Computed values

zinc-blende BP (space group F-43m), boron monovacancy (V_B), q = -3, defect density 1×10²⁰ cm⁻³, RTA at 300 K, without phonon-carrier scattering / HSE06 (partly with r2SCAN force constants) + T-matrix and Boltzmann transport (remark: the same calculation in r2SCAN missed its lab check on dopants that give free carriers; from a small supercell, whose images affect the defect strongly; a lower structure may have been missed; this charge state may not be the stable one) / frequency below which phonons carry 50% of the heat 3.1 THz / Λ<sub>ph</sub> at 50% cumulative κ<sub>ph</sub> 950 nm
zinc-blende AlP, Cu<sub>i</sub>, q = +1, defect density 1×10²⁰ cm⁻³, RTA at 300 K, without phonon-carrier scattering / r2SCAN + T-matrix and Boltzmann transport (remark: this method missed its lab check on dopants that give free carriers; the defect's scattering is probably a little low) / frequency below which phonons carry 50% of the heat 3.5 THz / Λ<sub>ph</sub> at 50% cumulative κ<sub>ph</sub> 85 nm
C (space group Fd-3m), Br on C's site, charge +1, no free-carrier scattering, 1e20 defects/cm³, 300 K, relaxation-time approximation / r2SCAN + T-matrix and Boltzmann transport (remark: this method missed its lab check on dopants that give free carriers) / frequency below which phonons carry 50% of the heat 5.4 THz / Λ<sub>ph</sub> at 50% cumulative κ<sub>ph</sub> 380 nm
diamond-cubic Ge (space group Fd-3m), Sb on Ge's site, charge +1, no free-carrier scattering, 1e20 defects/cm³, 300 K, relaxation-time approximation / r2SCAN + T-matrix and Boltzmann transport (remark: this method missed its lab check on dopants that give free carriers) / frequency below which phonons carry 50% of the heat 1.3 THz / Λ<sub>ph</sub> at 50% cumulative κ<sub>ph</sub> 470 nm
zinc-blende CSi, In<sub>Si</sub>, q = -1, defect density 1×10²⁰ cm⁻³, RTA at 300 K, without phonon-carrier scattering / r2SCAN + T-matrix and Boltzmann transport (remark: this method missed its lab check on dopants that give free carriers; the defect's scattering is probably a little low; may not be converged in the phonon mesh) / frequency below which phonons carry 50% of the heat 2.6 THz / Λ<sub>ph</sub> at 50% cumulative κ<sub>ph</sub> 700 nm
zinc-blende AsIn (space group F-43m), Sn<sub>In</sub>, q = +1, defect density 1×10²⁰ cm⁻³, RTA at 300 K, without phonon-carrier scattering / HSE06 (partly with r2SCAN force constants) + T-matrix and Boltzmann transport (remark: the same calculation in r2SCAN missed its lab check on dopants that give free carriers; the defect's scattering is probably a little low) / frequency below which phonons carry 50% of the heat 1.1 THz / Λ<sub>ph</sub> at 50% cumulative κ<sub>ph</sub> 450 nm
B1 MgO, Er<sub>Mg</sub>, q = +1, defect density 1×10²⁰ cm⁻³, RTA at 300 K, without phonon-carrier scattering / PBEsol (partly with r2SCAN force constants) + T-matrix and Boltzmann transport (remark: the same calculation in r2SCAN missed its lab check on dopants that give free carriers; the defect's scattering is probably a little low) / frequency below which phonons carry 50% of the heat 6.7 THz / Λ<sub>ph</sub> at 50% cumulative κ<sub>ph</sub> 20 nm
wurtzite AlN (space group P63mc), Fe on Al's site, charge +1, 4 unpaired electrons, no free-carrier scattering, 1e20 defects/cm³, 300 K, relaxation-time approximation / PBEsol (partly with r2SCAN force constants) + T-matrix and Boltzmann transport (remark: the same calculation in r2SCAN missed its lab check on dopants that give free carriers; the defect's scattering is probably a little low; leaves out scattering by the defect's spin or reorientation; the force constants are rough; sensitive to a small gap between the defect's levels) / frequency below which phonons carry 50% of the heat 3.4 THz / Λ<sub>ph</sub> at 50% cumulative κ<sub>ph</sub> 230 nm
diamond cubic Si, Sc<sub>Si</sub>, q = +1, Sc relaxed off-site, no electron–phonon scattering, defect density 1e20 cm⁻³, T = 300 K, relaxation time approximation / HSE06 (partly with r2SCAN force constants) + T-matrix and Boltzmann transport (remark: the same calculation in r2SCAN missed its lab check on dopants that give free carriers; rough, as its electronic state depends on the k-points; rough, as it relaxed to another structure than r2SCAN's; that move may be an artifact of one k-point; rough, as its distortion may be an artifact of one k-point) / frequency below which phonons carry 50% of the heat 1.0 THz / Λ<sub>ph</sub> at 50% cumulative κ<sub>ph</sub> 1800 nm
zinc-blende AlSb, H<sub>i</sub>, q = -1, defect density 1×10²⁰ cm⁻³, RTA at 300 K, without phonon-carrier scattering / PBEsol (partly with r2SCAN force constants) + T-matrix and Boltzmann transport (remark: the same calculation in r2SCAN missed its lab check on dopants that give free carriers; the defect's scattering is probably a little low) / frequency below which phonons carry 50% of the heat 1.0 THz / Λ<sub>ph</sub> at 50% cumulative κ<sub>ph</sub> 680 nm
wurtzite GaN (space group P6<sub>3</sub>mc), Ir<sub>Ga</sub>, q = +2, defect density 1×10²⁰ cm⁻³, RTA at 300 K, without phonon-carrier scattering / PBEsol (partly with r2SCAN force constants) + T-matrix and Boltzmann transport (remark: the same calculation in r2SCAN missed its lab check on dopants that give free carriers; the defect's scattering is probably a little low; from a small supercell, whose images affect the defect strongly) / frequency below which phonons carry 50% of the heat 1.7 THz / Λ<sub>ph</sub> at 50% cumulative κ<sub>ph</sub> 500 nm
zinc-blende AlAs (space group F-43m), Sn<sub>As</sub>, q = -1, defect density 1×10²⁰ cm⁻³, RTA at 300 K, without phonon-carrier scattering / HSE06 (partly with r2SCAN force constants) + T-matrix and Boltzmann transport (remark: the same calculation in r2SCAN missed its lab check on dopants that give free carriers; the defect's scattering is probably a little low) / frequency below which phonons carry 50% of the heat 1.7 THz / Λ<sub>ph</sub> at 50% cumulative κ<sub>ph</sub> 280 nm
zinc-blende BN, Fe<sub>B</sub>, q = +1, defect density 1×10²⁰ cm⁻³, RTA at 300 K, without phonon-carrier scattering / r2SCAN + T-matrix and Boltzmann transport (remark: this method missed its lab check on dopants that give free carriers; the defect's scattering is probably a little low) / frequency below which phonons carry 50% of the heat 11 THz / Λ<sub>ph</sub> at 50% cumulative κ<sub>ph</sub> 120 nm
B4 OZn, Hf<sub>Zn</sub>, q = +2, defect density 1×10²⁰ cm⁻³, RTA at 300 K, without phonon-carrier scattering / PBEsol (partly with r2SCAN force constants) + T-matrix and Boltzmann transport (remark: the same calculation in r2SCAN missed its lab check on dopants that give free carriers; the defect's scattering is probably a little low; the change in the bonds probably reaches beyond the atoms calculated) / frequency below which phonons carry 50% of the heat 2.2 THz / Λ<sub>ph</sub> at 50% cumulative κ<sub>ph</sub> 39 nm
bixbyite In<sub>2</sub>O<sub>3</sub>, Ga<sub>In</sub>, S<sub>6</sub> site of the In sublattice, net charge +2, 1x10^20 defects per cm^3, RTA solution at 300 K, ignoring scattering by free electrons and holes / HSE06 (partly with r2SCAN force constants) + T-matrix and Boltzmann transport (remark: the same calculation in r2SCAN missed its lab check on dopants that give free carriers; the defect's scattering is probably a little low; rough, as an atom is too loosely held to be harmonic) / frequency below which phonons carry 50% of the heat 1.2 THz / Λ<sub>ph</sub> at 50% cumulative κ<sub>ph</sub> 180 nm
beta-Ga2O3 (space group C2/m), Ta on Ga's site, octahedral Ga site, charge +2, no free-carrier scattering, 1e20 defects/cm³, 300 K, relaxation-time approximation / PBEsol (partly with r2SCAN force constants) + T-matrix and Boltzmann transport (remark: the same calculation in r2SCAN missed its lab check on dopants that give free carriers; the defect's scattering is probably a little low) / frequency below which phonons carry 50% of the heat 1.9 THz / Λ<sub>ph</sub> at 50% cumulative κ<sub>ph</sub> 56 nm
β-N<sub>4</sub>Si<sub>3</sub>, nitrogen monovacancy (V_N), 6h N site, charge +1, no free-carrier scattering, 1e20 defects/cm³, 300 K, relaxation-time approximation / HSE06 (partly with r2SCAN force constants) + T-matrix and Boltzmann transport (remark: the same calculation in r2SCAN missed its lab check on dopants that give free carriers; the defect's scattering is probably a little low; this method makes the pure crystal's conductivity far too high; a lower structure may have been missed; this charge state may not be the stable one) / frequency below which phonons carry 50% of the heat 4.2 THz / Λ<sub>ph</sub> at 50% cumulative κ<sub>ph</sub> 130 nm
zinc-blende GaAs (space group F-43m), Be on Ga's site, charge -1, no free-carrier scattering, 1e20 defects/cm³, 300 K, relaxation-time approximation / PBEsol (partly with r2SCAN force constants) + T-matrix and Boltzmann transport (remark: the same calculation in r2SCAN missed its lab check on dopants that give free carriers; the defect's scattering is probably a little low) / frequency below which phonons carry 50% of the heat 1.4 THz / Λ<sub>ph</sub> at 50% cumulative κ<sub>ph</sub> 260 nm
α-Al<sub>2</sub>O<sub>3</sub>, Be<sub>Al</sub>, q = +3, Be relaxed off-site, no electron–phonon scattering, defect density 1e20 cm⁻³, T = 300 K, relaxation time approximation / r2SCAN + T-matrix and Boltzmann transport (remark: this method missed its lab check on dopants that give free carriers; the defect's scattering is probably a little low) / frequency below which phonons carry 50% of the heat 3.9 THz / Λ<sub>ph</sub> at 50% cumulative κ<sub>ph</sub> 55 nm
rutile SnO2 (space group P42/mnm), W on Sn's site, charge +2, no free-carrier scattering, 1e20 defects/cm³, 300 K, relaxation-time approximation / PBEsol (partly with r2SCAN force constants) + T-matrix and Boltzmann transport (remark: the same calculation in r2SCAN missed its lab check on dopants that give free carriers; the defect's scattering is probably a little low; the change in the bonds probably reaches beyond the atoms calculated) / frequency below which phonons carry 50% of the heat 2.6 THz / Λ<sub>ph</sub> at 50% cumulative κ<sub>ph</sub> 54 nm
zinc-blende AsB, H<sub>As</sub>, BTE-RTA, T = 300 K, n<sub>def</sub> = 1×10²⁰ cm⁻³, defect charge -1, spin moment 1 μ<sub>B</sub>, off-site H, scattering by free carriers excluded / HSE06 (partly with r2SCAN force constants) + T-matrix and Boltzmann transport (remark: the same calculation in r2SCAN missed its lab check on dopants that give free carriers; leaves out scattering by the defect's spin or reorientation) / frequency below which phonons carry 50% of the heat 1.9 THz / Λ<sub>ph</sub> at 50% cumulative κ<sub>ph</sub> 550 nm
3C-GaP, W<sub>Ga</sub>, defect density 1e20 cm-3, +1 charge state, 2 unpaired spins, 300 K, BTE-RTA, electron-phonon scattering not included / PBEsol (partly with r2SCAN force constants) + T-matrix and Boltzmann transport (remark: the same calculation in r2SCAN missed its lab check on dopants that give free carriers; the defect's scattering is probably a little low; leaves out scattering by the defect's spin or reorientation; from a small supercell, whose images affect the defect strongly) / frequency below which phonons carry 50% of the heat 1.3 THz / Λ<sub>ph</sub> at 50% cumulative κ<sub>ph</sub> 500 nm
zinc-blende InP (space group F-43m), interstitial Cu, charge +1, no free-carrier scattering, 1e20 defects/cm³, 300 K, relaxation-time approximation / r2SCAN + T-matrix and Boltzmann transport (remark: this method missed its lab check on dopants that give free carriers; the defect's scattering is probably a little low; rough, as an atom is too loosely held to be harmonic) / frequency below which phonons carry 50% of the heat 1.1 THz / Λ<sub>ph</sub> at 50% cumulative κ<sub>ph</sub> 340 nm
zinc-blende GeSi, H<sub>i</sub>, single-mode RTA at T = 300 K, ordered approximant, net defect charge +1 e, 1×10²⁶ defects/m³, e-ph scattering omitted / r2SCAN + T-matrix and Boltzmann transport (remark: this method missed its lab check on dopants that give free carriers; the real, disordered material conducts heat much less well; rough, as an atom is too loosely held to be harmonic) / frequency below which phonons carry 50% of the heat 1.8 THz / Λ<sub>ph</sub> at 50% cumulative κ<sub>ph</sub> 1000 nm
wurtzite BeO (space group P6<sub>3</sub>mc), C<sub>Be</sub>, q = +2, defect density 1×10²⁰ cm⁻³, RTA at 300 K, without phonon-carrier scattering / PBEsol (partly with r2SCAN force constants) + T-matrix and Boltzmann transport (remark: the same calculation in r2SCAN missed its lab check on dopants that give free carriers; the defect's scattering is probably a little low) / frequency below which phonons carry 50% of the heat 6.1 THz / Λ<sub>ph</sub> at 50% cumulative κ<sub>ph</sub> 120 nm
monoclinic HfO<sub>2</sub> (space group P2<sub>1</sub>/c), F<sub>O</sub>, O_3c site, defect charge -1, N<sub>def</sub> = 1×10²⁰ cm⁻³, scattering by carriers omitted, BTE-RTA, 300 K / HSE06 (partly with r2SCAN force constants) + T-matrix and Boltzmann transport (remark: the same calculation in r2SCAN missed its lab check on dopants that give free carriers; the defect's scattering is probably a little low; the change in the bonds probably reaches beyond the atoms calculated; the host's anharmonic force constants fit less well than usual) / frequency below which phonons carry 50% of the heat 2.2 THz / Λ<sub>ph</sub> at 50% cumulative κ<sub>ph</sub> 43 nm